Calculated properties

Crystal & Symmetry & Case & Method & Remark & Result \\
\hline
ordered ZnSe$_{0.25}$S$_{0.75}$ & P$\bar{4}$3m & $\mathrm{Mo_{i}}$ center, alloy with an ordered atomic arrangement & r2SCAN with HSE06 band edges & a lower state may be missing; less sure for a partly filled d or f shell; the host's gap may be too narrow & transition level above valence band (+2/+1) 1.58 eV; transition level below conduction band (+2/+1) 1.45 eV; transition level above valence band (+1/0) 2.43 eV; transition level below conduction band (+1/0) 0.60 eV; transition level above valence band (0/-1) 2.91 eV; transition level below conduction band (0/-1) 0.12 eV \\
4H-silicon carbide & - & $\mathrm{N_{C}}$–$\mathrm{V_{Si}}$ pair, hk configuration, C(h) and Si(k) sites, total magnetic moment 2 μ_B for q = -1 and 1 μ_B for q = -2 & HISS & this method missed its lab check & transition level above valence band (-1/-2) 2.64 eV; transition level below conduction band (-1/-2) 1.04 eV \\